compound	space group	case	functional	remark	calculated lowest direct band-gap energy E_dir [eV]
Sn₂BaTe₃	P3̄m1	(101̄0) slab, 15.9 Å film	HSE	-	1.003
IrAsTe	P213	(001) surface, 9.2 Å film	HSE	-	0.801
ordered Ga₀.₂Al₀.₈P₀.₂As₀.₈	Cm	(010) slab, 6.0 Å film	HSE	-	1.213
Sr₂SbBr	I4₁/amd	(001) slab, 10.0 Å film	HSE	-	1.774
CsCaBr₃ (cesium calcium tribromide)	Cmcm	-	mTASK	-	7.121
pseudobrookite-type TiSc₂O₅	-	-	vdW-DF3-opt1	-	3.374
PbSr₃Te₄	P4/mmm	(110) slab, 16.4 Å film	LDA	-	1.431
PdSe₆I₂	P1̄	nanosheet, 1 layer	rVV10	doubtful: it relaxed to a cell whose proportions differ from the given one's by over 8%	1.088
HfSHBr	R3m	nanosheet, 2 layers	rev-vdW-DF2	-	0.891
ReLa₂O₅	I4/m	-	optPBE-vdW	-	1.063
FeSeS	P2₁/c	-	TASK	-	1.365
ordered Hf₀.₂₅Zr₀.₇₅Se₂	R3̄m	nanosheet, 2 layers	GAM	-	0.462